r2SCAN+rVV10 predicts that hexagonal NbNiCuAl in P6₃mc has a N(E) within ~0.2 eV of EF of 0.478 states/eV per atom.